Calculated properties

crystal & symmetry & functional & result \\
\hline
ZrNi4Zn8 & I4/mmm & r2SCAN & average Bader charge of Zr 1.59 e; average Bader charge of Ni -0.43 e; average Bader charge of Zn 0.02 e \\
Y2SnF8 & C2/m & HSE06 & calculated energy gap 6.10 eV \\
Au7In2Ge2 & C2/m & r2SCAN & average Bader charge of Au -0.40 e; average Bader charge of In 0.85 e; average Bader charge of Ge 0.54 e \\
CsRb2HgF6 & P21/c & r2SCAN & per-atom electron population of the occupied F(2p) states 5.7; normalized first moment of the occupied F 2p projected density of states about the VBM -2.10 eV \\